Calculated properties

## the gas-phase ion-pair formation e⁻ + HfF(NH2) → Hf(NH2)⁺ + F⁻ + e⁻
CCSD(T)//ωB97X-D3(BJ) results
remark: not checked against measurements; the spin-orbit correction may lower a closed shell slightly too much
0 K thermochemical threshold energy: 9.90 eV

## antipolar orthorhombic (Pbca) Hf0.5Zr0.5O2 with Mn on 9.38% of the cation sites and compensating vacancies on 4.69% of the O sites, stress-free, one quasi-random Zr15Hf14Mn3O61 cell
r²SCAN+rVV10 results
effective coordination number of Mn: 5.4
mean bond distance of Mn to its bonded neighbours: 2.161 Å
effective coordination number of Hf: 6.6
mean bond distance of Hf to its bonded neighbours: 2.121 Å
effective coordination number of Zr: 6.6
mean bond distance of Zr to its bonded neighbours: 2.144 Å

## trimethyl(pyrrolidino)silane adsorbed on 4H-SiC(0001), with one OH on each top Si atom, coverage 1.02 per nm², intact
RPBE-D3//r²SCAN+rVV10 results
remark: not checked against measurements; an idealized termination
adsorbate binding energy Eb (more negative = stronger binding): -0.62 eV

## the aqueous cleavage of the Si-O bond of SiF2-O in the ring SiF2O(SiH2O)3 (a cluster model of SiO2) by water (helped by H3PO4), 3 further explicit waters, etchant at 1 mol/L, associative path
ωB97M-V/SMD//B3LYP-D4 results
remark: this method missed its lab check
ΔG of the reactant complex vs. separated reactants (25 °C): 20.3 kJ mol⁻¹
ΔG of TS1 for Si-O bond formation at 25 °C with respect to the separate reactants: 45.4 kJ mol⁻¹
G_rel of the 1st intermediate (adduct, T = 25 °C, referenced to separated reactants): 30.8 kJ mol⁻¹
Gibbs free energy of TS2 (2 H transfers) relative to the separated reactants at 25 °C: 44.6 kJ mol⁻¹
free energy of intermediate 2 (an adduct) with respect to the isolated reactants at 25 °C: 29.9 kJ mol⁻¹
free-energy change from the separated reactants to the third transition state at 25 °C (breaking of the Si-O bond and transfer of 2 H): 53.4 kJ mol⁻¹